Simulation summary

Compound & Symmetry & Functional & Remark & Electron effective mass m* [m₀] \\
\hline
monoclinic AgLaSrS₃ & #12 & PBEsol+D3(BJ) & - & 0.45 \\
monoclinic Ni₂MgO₃ & #12 & optPBE-vdW & doubtful & 1.56 \\
Al4PAs2Sb & I-42m & r2SCAN meta-GGA & - & 0.26 \\
triclinic Zn₂Ag₄Si₂Se₅S₃ & #1 & DFT (PBEsol) & - & 0.14 \\
rhombohedral Sc₂MgSiO₆ & #146 & r2SCAN+D3(BJ)-ATM & - & 2.51 \\
BiSc3In2N6 & P3m1 & DFT (PBEsol) & - & 0.44 \\
hexagonal GdSH & #194 & HSE06 hybrid DFT & - & 0.26 \\
cubic Rb₄H₃Cl & #221 & r2SCAN meta-GGA & - & 0.51 \\
orthorhombic Al₂In₂P₃Sb & #25 & vdW-DF-C09 & - & 0.11 \\
rhombohedral BiTl₂CsF₆ & #146 & DFT (PBEsol) & - & 1.09 \\
trigonal YKTe₂ & #164 & DFT (PBEsol) & - & 0.53 \\
monoclinic Al₃In₂P₄Sb & #8 & r2SCAN meta-GGA & - & 0.34 \\